Simulation summary

Within hybrid DFT (HSE06), MgZn4Se5 [I-4m2] (ε_biax = -1.5% in the (001) plane) is found to have a computed band gap of 2.63 eV.